DFT results

SiH$_3$N(CH$_3$)$_2$* ⟶ SiH$_2$N(CH$_3$)$_2$* + H* on a 7.6 nm⁻² Si-precovered, Si-terminated IrSi(011) surface (b < a < c), supercell area of 1.57 nm² by harmonic transition-state theory on rev-vdW-DF2 (remark: this method missed its lab check on clean surfaces' barriers; may be too fast, as any rise to the separated fragments isn't counted) => log10 of the forward rate constant in s⁻¹ at 200 °C 9.7, log10 of the forward rate constant in s⁻¹ at 300 °C 10.1, log10 of the forward rate constant in s⁻¹ at 400 °C 10.3, log10 of the reactive uptake coefficient per gas-surface collision at T = 300 °C -0.2
rutile GeO2 (P42/mnm), F on O's site next to a vacancy of O, charge 0, spin 1/2, about C2v symmetry, nucleus: O with 3 Ge at 1.85 to 1.87 Å, 1.87 Å from the atom with the most spin, mean of 2 alike by r²SCAN on HSE06 geometries (remark: in a test radical the isotropic part was over 25% off the all-electron value) => Fermi contact hyperfine coupling a$_{iso}$ of ¹⁷O -57.0 MHz, anisotropic ¹⁷O hyperfine coupling constant b (A∥ = a + 2b) -8.30 MHz
gas-phase protonolysis CpIn + CH$_3$CH$_2$OH → In(CH$_3$CH$_2$O) + CpH by transition-state theory with Eckart tunneling on r²SCAN-D4//ωB97X-D3(BJ) (remark: the same calculation in ωB97M-V missed its lab check on rates) => log10 k$_{HPL}$ at 100 °C (k in cm³/molecule/s) -19.5, log10 k$_{HPL}$ at 200 °C (k in cm³/molecule/s) -18.3, log10 k$_{HPL}$ at 300 °C (k in cm³/molecule/s) -17.6, log10 k$_{HPL}$ at 400 °C (k in cm³/molecule/s) -17.0
hafnon (hafnium orthosilicate), (Ti$_{\mathrm{Hf}}$ + F$_{\mathrm{O}}$) complex, charge 0, spin 1/2, about Cs symmetry, nucleus: Ti with 7 O at 2.01 to 2.33 Å, part of the defect and with the most spin by r²SCAN on HSE06 geometries (remark: transition-metal guests' couplings missed their lab check; much of the isotropic part may be the PAW potential's error; the orbital term is left out, and may be large; in a test radical the isotropic part was over 25% off the all-electron value) => A$_{iso}$(⁴⁷Ti) 24.8 MHz
GdScO$_3$ (perovskite), (110) thin film, 0% in-plane biaxial strain, P$\bar{1}$, pseudocubic setting with a ≤ b, single domain, clamped cell, 0 K by r²SCAN+rVV10 with PBEsol's Born charges and ε∞ (remark: not checked against measurements) => minimum principal static relative permittivity 21.2, second-largest eigenvalue of the total (electronic + ionic) dielectric tensor 25.7, largest eigenvalue of the static dielectric tensor 29.2
O interstitial defect in amorphous In$_2$O$_3$, where, in charge state 0, a peroxide bond joins an O with 2.12 and 2.20 Å bonds to In and an O with 2.17 and 2.21 Å bonds to In, E$_F$ at the conduction band bottom, referenced to half the energy of O$_2$ by HSE06 (relaxed in HSE06) (remark: a learned potential made the glass; not checked against measurements, and a related check on crystals missed; one site in one model; includes a lasting rearrangement of the glass) => defect formation energy, q = -1 0.60 eV, defect formation energy, q = -2 -0.48 eV
GaN(0001) with OH on 75% and H$_2$O on 25% of the top-layer Ga atoms, reaction O-H* + SiH3(NiPr2) → O-SiH3* + HNiPr2 (first ligand exchange), 1.05 nm² supercell by HSE06-D3(BJ)//r²SCAN+rVV10 (remark: not checked against measurements; other bonds change too; the polar slab has an unscreened field) => energy of the separated products relative to the separated reactants -0.63 eV, product-complex energy relative to the separated reactants (products adsorbed, not yet desorbed) -1.08 eV, desorption energy of the volatile product 0.44 eV
zinc-blende ZnS, As$_{\mathrm{Zn}}$ by HSE06 => lowest stable defect charge state -1 e